Calculated properties

Mn2MgCl6 (space group P42/mnm, no. 136) / r2SCAN+U / enthalpy of formation: -1.8 eV per atom
TbNaO2 (space group I41/amd, no. 141) / HSE06 hybrid DFT (remark: 4f levels left out) / calculated electronic band gap: 5.8 eV
alumina trihydrate (space group Cc, no. 9) / r2SCAN+rVV10 / net magnetic moment μ: 0.0 μ_B/atom
CCl2F2 (space group Fdd2) / r2SCAN+rVV10 / net magnetic moment μ: 0.0 μ_B/atom
SnGaPN4 (space group I-4, no. 82) / r2SCAN meta-GGA / enthalpy of formation: -0.4 eV per atom
InCo3C (space group Pm-3m, no. 221) / r2SCAN meta-GGA / theoretical density: 9.00 g/cm3 / ΔE vs. competing phases: 98 meV/atom / energy of cohesion: 4.74 eV per atom / density of states at the Fermi energy: 0.36 per eV per atom
lithium holmium tetrafluoride (space group P4/nbm, no. 125) / r2SCAN+rVV10 / compression modulus: 97 GPa
W2BeO7 (space group R3, no. 146) / r2SCAN meta-GGA / enthalpy of formation: -2.4 eV per atom
Ac2ScCoO6 (space group Fm-3m, no. 225) / r2SCAN+U / volume: 12 Å³ per atom
roquesite (copper indium disulfide) / HSE06 hybrid DFT / calculated min. direct gap: 1.22 eV; vs measured: band gap = 1.53 eV (chalcopyrite, 300 K)
BeLi4N2 (space group R-3m, no. 166) / DFT (PBE) / enthalpy of formation: -0.6 eV per atom
Ag2LiF6 (space group C2/c, no. 15) / r2SCAN meta-GGA / volume: 13 Å³ per atom
OsRb2O5 (space group P63/mmc, no. 194) / DFT (PBE) / net magnetic moment μ: 0.0 μ_B/atom
MnVO4 (space group C2/c), element: Li / r2SCAN+U / mean binding energy of lithium atoms occupying interstitial voids: 3.42 eV per atom / average Li intercalation voltage: 3.42 V / volumetric swelling on lithium uptake: 8.5 % / inserted Li per f.u.: 1 / mean potential for lithium intercalation: 3.42 V
Ga5Pt13 (space group C2/m, no. 12) / DFT (PBE) / net magnetic moment μ: 0.0 μ_B/atom
CsLiBr2 (space group P4/nmm) / r2SCAN+rVV10 / enthalpy of formation: -1.9 eV per atom